DFT results

Si(100)-(2×1) surface made up of H–Si–Si–NH2 dimers with all NH2 groups on one side of the row, cell's unreacted Si-H bonds (2, held in place) around the step N-H* + MoO2Cl2 → N-MoO2Cl* + HCl, 1.2 nm² cell | PBEsol Born charges (remark: not checked against measurements; the product may have lower forms; rough, from few k-points) | ΣI_IR of their stretches (after the step, E ∥ surface normal) 19 km/mol
otherwise H-covered Ge(001)-2×1, with its top layer of Si, cell's unreacted Si-H bonds (14, held in place) around the step Cl* + H* → HCl(g) (with both atoms from the first of two neighbouring top atoms that aren't dimerised (SiH-Cl and SiH-H); each site atom also has an outer H), 2.6 nm² cell | PBEsol Born charges (remark: not checked against measurements; rough, from few k-points) | total IR intensity of their stretching modes before the reaction step (electric field normal to the surface) 201 km/mol